Simulation summary

Formula & Case & Functional & Remark & In 3d core-level binding energy shift relative to the In average in the defect-free film [eV] \\
\hline
indium zinc oxide (amorphous, 5 In per 1 Zn) & In atom (neighbours O at 2.03, 2.06, 2.12, 2.23 and 2.40 Å; nearest metal In at 3.27 Å; 2.74 Å from the defect) at interstitial H (charge +1; as a hydroxyl; nearest metals In at 2.5 Å, In at 2.6 Å, In at 2.7 Å, In at 2.8 Å and In at 3.2 Å) & r2SCAN ΔSCF & not checked against measurements; a learned potential made the glass; without the cell's charged background, about 0.2 eV higher per unit of positive charge & 0.40 \\
amorphous In-Ga oxide (In:Ga = 3:1) & In atom (with a share of the trapped electrons; neighbours O at 2.15, 2.23 and 2.44 Å; H at 1.99 Å; nearest metal In at 2.95 Å; 1.55 Å from the defect) at an O vacancy with one H 2.6 Å away (charge -1; as H on metal; the missing O was bonded to 3 In; the metals nearest to the vacant site are In at 1.6 Å, In at 2.2 Å, In at 2.5 Å, In at 2.8 Å and Ga at 3.0 Å) & r2SCAN ΔSCF & not checked against measurements; a learned potential made the glass; it may ionize in a larger cell; metals trap two of the electrons, and in HSE06 such forms are almost never as stable as charge +1; without the cell's charged background, about 0.2 eV higher per unit of positive charge & -0.15 \\
amorphous In-Zn oxide (In:Zn = 2:1) & In atom (neighbours O at 2.10, 2.10 and 2.12 Å; H at 1.87 and 1.89 Å; nearest metal In at 3.15 Å; 1.7 Å from the defect) at an O vacancy holding two H (charge 0; as two H on metals; the missing O was bonded to 4 In; nearest metals In at 1.7 Å, In at 2.4 Å, In at 2.4 Å, In at 2.8 Å and Zn at 3.7 Å) & r2SCAN ΔSCF & not checked against measurements; a learned potential made the glass; includes a lasting rearrangement of the glass & 0.22 \\
amorphous In-Ga-Zn oxide (In:Ga:Zn = 2:1:3) & In atom (neighbours O at 2.01, 2.09, 2.09 and 2.11 Å; nearest metal In at 3.11 Å; 2.25 Å from the defect) at an O vacancy (charge +2; the missing O was bonded to 2 In and 2 Zn; nearest metals Zn at 2.1 Å, In at 2.3 Å, In at 2.3 Å, Zn at 2.4 Å and Zn at 3.5 Å) & LAK ΔSCF on r2SCAN geometries & not checked against measurements; a learned potential made the glass; without the cell's charged background, about 0.2 eV higher per unit of positive charge & 0.51 \\
amorphous In-Ga-Zn-O (In:Ga:Zn = 3:2:1) & In atom (neighbours O at 2.05, 2.11, 2.13, 2.13 and 2.64 Å; nearest metal In at 3.21 Å; 2.4 Å from the defect) at an O vacancy (charge +2; the missing O was bonded to 2 In, 1 Ga and 1 Zn; nearest metals In at 2.4 Å, In at 2.5 Å, Ga at 2.6 Å, Zn at 2.9 Å and Zn at 3.0 Å) & r2SCAN ΔSCF & not checked against measurements; a learned potential made the glass; without the cell's charged background, about 0.2 eV higher per unit of positive charge & 0.44 \\
indium gallium oxide (amorphous, 2 In per 1 Ga) & In atom (neighbours O at 2.04, 2.13, 2.24, 2.27 and 2.30 Å; H at 1.84 Å; nearest metal In at 3.18 Å; 1.84 Å from the defect) at interstitial H (charge -1; as H on metal; nearest metals In at 1.8 Å, In at 2.0 Å, Ga at 2.7 Å, In at 3.5 Å and In at 3.6 Å) & LAK ΔSCF on r2SCAN geometries & not checked against measurements; a learned potential made the glass; usually not the lowest form at this charge; includes a lasting rearrangement of the glass; without the cell's charged background, about 0.2 eV higher per unit of positive charge & -0.25 \\